Ru_Ti in a-Ti<sub>42</sub>Si<sub>8</sub>N<sub>50</sub> (averaged over sites) was studied in r2SCAN meta-GGA (remark: not checked against measurements; a learned potential made the glass; some hops don't start from their lowest state; the electronic state varies in some hops; sites were chosen for an easy hop of the host's atom), where its barrier to hop into a neighbouring Ti vacancy equals 1.22 eV.
Sn_Ti in a-Ti<sub>42</sub>C<sub>17</sub>N<sub>41</sub> (averaged over sites) was studied in PBEsol on r²SCAN geometries (remark: not checked against measurements; a learned potential made the glass; some hops end in hardly any well; sites were chosen for an easy hop of the host's atom), where its barrier to hop into a neighbouring Ti vacancy equals 0.69 eV.
Within PBEsol on r²SCAN geometries, Zn on Ti's site in amorphous Ti42C17N41 (mean over sites) (remark: not checked against measurements; a learned potential made the glass; some hops end in hardly any well; other atoms move most in some hops; sites were chosen for an easy hop of the host's atom) is found to have a barrier to hop into a neighbouring Ti vacancy of 0.39 eV.
Ir_Ti in a-Ti<sub>42</sub>C<sub>17</sub>N<sub>41</sub> (averaged over sites) was studied in PBEsol on r²SCAN geometries (remark: not checked against measurements; a learned potential made the glass; sites were chosen for an easy hop of the host's atom), where its barrier to hop into a neighbouring Ti vacancy equals 1.11 eV.
Within PBEsol on r²SCAN geometries, Na on Ti's site in amorphous TiSi (mean over sites) (remark: not checked against measurements; a learned potential made the glass; only 2 sites gave a value; sites were chosen for an easy hop of the host's atom) is found to have a barrier to hop into a neighbouring Ti vacancy of 0.41 eV.
Ru_Ti in a-TiSi (averaged over sites) was studied in PBEsol on r²SCAN geometries (remark: not checked against measurements; a learned potential made the glass; sites were chosen for an easy hop of the host's atom), where its barrier to hop into a neighbouring Ti vacancy equals 0.93 eV.
Ag_Ti in a-Ti<sub>42</sub>Si<sub>8</sub>N<sub>50</sub> (averaged over sites) was studied in PBEsol on r²SCAN geometries (remark: not checked against measurements; a learned potential made the glass; sites were chosen for an easy hop of the host's atom), where its barrier to hop into a neighbouring Ti vacancy equals 0.24 eV.
Within r2SCAN meta-GGA, W_Ti in a-TiSi (averaged over sites) (remark: not checked against measurements; a learned potential made the glass; sites were chosen for an easy hop of the host's atom) is found to have a barrier to hop into a neighbouring Ti vacancy of 1.26 eV.
Within PBEsol on r²SCAN geometries, Ir on Ti's site in amorphous Ti38B25N37 (mean over sites) (remark: not checked against measurements; a learned potential made the glass; sites were chosen for an easy hop of the host's atom) is found to have a barrier to hop into a neighbouring Ti vacancy of 1.81 eV.
Within PBEsol on r²SCAN geometries, Mo_Ti in a-Ti<sub>35</sub>Al<sub>15</sub>N<sub>50</sub> (averaged over sites) (remark: not checked against measurements; a learned potential made the glass; the electronic state varies in some hops; sites were chosen for an easy hop of the host's atom) is found to have a barrier to hop into a neighbouring Ti vacancy of 0.87 eV.
Within r2SCAN meta-GGA, Cu_Ti in a-Ti<sub>47</sub>N<sub>33</sub>O<sub>20</sub> (averaged over sites) (remark: not checked against measurements; a learned potential made the glass; only 1 site gave a value; sites were chosen for an easy hop of the host's atom) is found to have a barrier to hop into a neighbouring Ti vacancy of 0.37 eV and an activation energy of the vacancy hop relative to Ti's own (barrier difference less binding) of -0.50 eV.
W_Ti in a-Ti<sub>35</sub>Al<sub>15</sub>N<sub>50</sub> (averaged over sites) was studied in r2SCAN meta-GGA (remark: not checked against measurements; a learned potential made the glass; sites were chosen for an easy hop of the host's atom), where its barrier to hop into a neighbouring Ti vacancy equals 0.74 eV.
Within RPBE on r²SCAN geometries, Cu_Ti in a-TiB<sub>2</sub> (averaged over sites) (remark: not checked against measurements; a learned potential made the glass; sites were chosen for an easy hop of the host's atom) is found to have a barrier to hop into a neighbouring Ti vacancy of 0.47 eV.
Within PBEsol on r²SCAN geometries, Na_Ti in a-Ti<sub>42</sub>C<sub>17</sub>N<sub>41</sub> (averaged over sites) (remark: not checked against measurements; a learned potential made the glass; only 1 site gave a value; sites were chosen for an easy hop of the host's atom) is found to have a barrier to hop into a neighbouring Ti vacancy of 1.04 eV and an activation energy of the vacancy hop relative to Ti's own (barrier difference less binding) of -0.56 eV.
Au on Ti's site in amorphous Ti42Si8N50 (mean over sites) was studied in PBEsol on r²SCAN geometries (remark: not checked against measurements; a learned potential made the glass; some hops don't start from their lowest state; sites were chosen for an easy hop of the host's atom), where its barrier to hop into a neighbouring Ti vacancy equals 0.49 eV.
Within r2SCAN meta-GGA, Rh_Ti in a-TiSi (averaged over sites) (remark: not checked against measurements; a learned potential made the glass; some hops don't start from their lowest state; sites were chosen for an easy hop of the host's atom) is found to have a barrier to hop into a neighbouring Ti vacancy of 0.74 eV.
Within r2SCAN meta-GGA, Cu on Ti's site in amorphous Ti42C17N41 (mean over sites) (remark: not checked against measurements; a learned potential made the glass; some hops end in hardly any well; sites were chosen for an easy hop of the host's atom) is found to have a barrier to hop into a neighbouring Ti vacancy of 0.66 eV.